1. ScGeTe3 (space group P-31m): r²SCAN+rVV10 density ρ 5.34 g cm⁻³, energy above the convex hull of competing phases -22 meV atom⁻¹, cohesion energy 3.93 eV atom⁻¹
2. In5AsP4 (space group I-4): r²SCAN+rVV10 net magnetic moment μ 0.00 μ_B/atom
3. monoclinic lithium metavanadate (space group C2/c): r²SCAN V/N 11.6 A^3/atom
4. orthorhombic perovskite LuNdO3, Nd_{i}: r²SCAN, against HSE06's band edges (remark: 4f levels left out) position of the defect's donor level below E_CBM 1.73 eV, EA − EV 4.51 eV, deepest defect energy level (above the VBM or below the CBM, whichever is closer) 2.42 eV
5. ZrHf3O (space group R-3): r²SCAN density ρ 11.56 g cm⁻³, energy above the convex hull of competing phases 22 meV atom⁻¹, cohesion energy 6.70 eV atom⁻¹, density of states at the Fermi level 0.39 per eV per atom
6. Ti5VC3 (space group C2/m), (10-1) surface: r²SCAN γ_surf 2.67 J/m^2
7. LaCo8Si5 (space group I4/mcm), (100) surface: r²SCAN γ_surf 2.12 J/m^2
8. Al2CrMoB2 (space group Amm2): r²SCAN V/N 10.9 A^3/atom